A gain peak (mostly the O-C stretch of CH3 bonded to O) in the infrared difference spectrum (after less before, reacting groups only, field normal to the surface, 20 cm-1 line width) of the step N-H* + Hf(OMe)4 → N-Hf(OMe)3* + MeOH on β-Si3N4(0001) covered with NH2 (6.0 nm⁻²) and NH (6.0 nm⁻²) (1.5 nm² per periodic cell) was studied in r2SCAN+rVV10 (remark: not checked against measurements; the product may have lower forms), where its increase in infrared intensity per cell (equivalent single line of the same height) equals 160 km/mol.
Within optB88-vdW//rev-vdW-DF2, the reaction Co(tmeda)Cl2(g) + 6 SiH3Cl(g) → CoSi2(s) + tmeda(g) + 4 SiCl2(g) + 9 H2(g) (tmeda: tetramethylethylenediamine) (remark: this method missed its lab check, putting depositions too far uphill) is found to have a reaction energy without zero-point or thermal corrections of 3.13 eV, a reaction Gibbs energy at 200 °C with all gaseous species at partial pressures of 1 bar of -1.44 eV, a reaction Gibbs energy at 300 °C with all gaseous species at partial pressures of 1 bar of -2.28 eV and a reaction Gibbs energy at 400 °C with all gaseous species at partial pressures of 1 bar of -3.12 eV.